Q: What does r2SCAN+rVV10 give for hydroxylated α-Al2O3(1-102), with 4.1 terminal OH and 4.1 bridging OH per nm², after replacing 5.8 OH per nm² by Br (1.22 nm² cell) (remark: a rebuilt layer, which a real surface needn't reach; the starting surface has a lower form)?
A: The highest occupied level of the slab's upper half (relative to vacuum) is -7.31 eV and the lowest unoccupied level of the slab's upper half (relative to vacuum) is -2.78 eV.

Q: What does HSE06//r2SCAN+rVV10 give for a β-Si$_{3}$N$_{4}$(10-10) slab, initially unpassivated, carrying adsorbed hydrogen at an areal density of 13.6 atoms/nm² (1.32 nm² cell) (remark: a rebuilt layer, which a real surface needn't reach)?
A: The highest occupied level of the slab's upper half (relative to vacuum) is -5.86 eV and the lowest unoccupied level of the slab's upper half (relative to vacuum) is -0.65 eV.